Calculated properties

Calculations on the reaction [C12H28NSi]* + Hf(NMe2)4 → NMe2* + [C12H28NSi]Hf(NMe2)3* (Hf(NMe2)4 = tetrakis(dimethylamido)hafnium) at a full inhibitor layer of (dimethylamino)dimethyl(octyl)silane (bound by SiMe2(nOct)(NMe2) → SiC12H28N* + ½ H2; 1.9 per nm²) on clean Ru(0001) (A = 1.57 nm² per cell) with r²SCAN+rVV10 (remark: an unconfirmed saddle) yield a Bader charge of the reacting Ru atom at the transition state of 0.06 e.